* HfO₂ on SiO₂/Si(001), O atom (bonded to 1 Si at 1.66 Å and 2 Hf at 2.11 to 2.28 Å; 4.7 Å from the defect's centre; 0.4 Å into the amorphous SiO2 from the SiO2/HfO2 interface nearest the channel's upper face) at an O vacancy (charge 0; 0.5 Å into the amorphous SiO2 from the SiO2/HfO2 interface nearest the channel's upper face) in a stack: r2SCAN ΔSCF on HSE06 geometries (remark: atoms' shifts narrowly missed their lab check; one small model of the interface; a final state kept from drawing electrons into an empty level) core-level O 1s binding-energy shift (relative to the same atom without the defect) 1.17 eV
* amorphous Ga-Zn oxide (Ga:Zn = 1:1), O atom (neighbours Ga at 1.79 Å (which has 4 O), Zn at 1.92 Å (4 O), Zn at 1.97 Å (4 O); 2.52 Å from the defect) at an O vacancy holding one H (charge -1; as H on metal; the missing O was bonded to 2 Ga and 1 Zn; nearest metals Ga at 1.2 Å, Ga at 1.8 Å, Zn at 2.1 Å, Ga at 3.4 Å and Ga at 3.7 Å): HSE06 ΔSCF on r2SCAN geometries (remark: not checked against measurements; a learned potential made the glass; metals trap two of the electrons; without the cell's charged background, about 0.2 eV higher per unit of positive charge) core-level O 1s binding-energy shift (relative to its element's mean in the defect-free film) -0.24 eV